When an O atom (bonded to 1 Ga and 2 Zn; 3.21 Å from the defect) at interstitial H (charge +1; as a hydroxyl; nearest metals Zn at 2.3 Å, Zn at 2.4 Å, In at 2.6 Å, Zn at 2.7 Å and Ga at 2.9 Å) in amorphous InGaZnO4 of low density (4.75 g/cm³) is calculated with r²SCAN (remark: not checked against measurements; a learned potential made the glass; without the cell's charged background, about 0.2 eV higher per unit of positive charge; with the core hole its sign may differ), the initial-state O 1s binding-energy shift (relative to its element's mean in the defect-free film) is 0.03 eV and the initial-state O 1s binding-energy shift (relative to the same atom without the defect) is 0.25 eV.